DFT results

ordered Ga<sub>0.625</sub>Al<sub>0.375</sub>P (Cm) by hybrid DFT (HSE06) → theoretical largest energy gap near the Fermi level 2.238 eV, theoretical gap between the highest occupied and lowest unoccupied levels 2.238 eV
ZnCd<sub>6</sub>Se<sub>3</sub>Te<sub>4</sub> (P1) by optB88-vdW → theoretical largest energy gap near the Fermi level 0.416 eV, theoretical gap between the highest occupied and lowest unoccupied levels 0.416 eV